Computed values

| compound | theory | Se-Si bond distance to the departing ligand in the reactant complex [angstrom] | summed Wiberg-Mayer bond order to the departing ligand | relaxed stretching force constant of the bond being broken [N/m] | q_Bader(LG), reactant (LG = leaving group) [e] | electronic dissociation energy to frozen fragments [kJ mol⁻¹] |
|---|---|---|---|---|---|---|
| gas-phase reaction SeH(SiH3) → SeH + SiH3 | PBE0-D3(BJ) | 2.277 | 1.02 | 205 | 0.62 | 334 |